Calculated properties

With r²SCAN+rVV10, we obtain for the ligand transfer F* + SiH2Cl2 → Cl* + SiH2FCl, which hands Cl to a top Ga atom (originally bonded to 3 F and 2 O) on (010) surface of fluorinated β-Ga2O3, 11.6 F atoms/nm² (1.37 nm² supercell) (remark: the surface is metastable, as it has a lower form) a r(Cl-Ga) at the TS, bond formed of 2.27 Å, a r(Si-F) at the TS, bond formed of 1.72 Å, a r(Si-Cl) at the TS, bond broken of 2.55 Å and a minimum possible magnitude of the TS imaginary frequency of 59 1/cm.